DFT results

P at a vacancy trap on the Ni sublattice of Ni3Al [Pm-3m] (P with 8 Ni and 4 Al neighbors) was studied in PBEsol on rescaled r2SCAN geometries (remark: not checked against measurements; run without spin, though r2SCAN would give the crystal moments), where its interstitial P–vacancy binding energy without zero-point correction (positive = attractive) equals 3.11 eV and its zero-point-corrected vacancy binding energy E_bind of interstitial P (ZPE from r2SCAN, positive when binding is favorable) equals 3.15 eV.

P trapped at a vacancy of C in TaC [Fm-3m] (P next to 6 Ta) was studied in r2SCAN (remark: not checked against measurements; the small cell strains the interstitial, raising its energy), where its interstitial P–vacancy binding energy without zero-point correction (positive = attractive) equals 5.52 eV and its interstitial P–vacancy binding energy including zero-point energy (positive = attractive) equals 5.52 eV.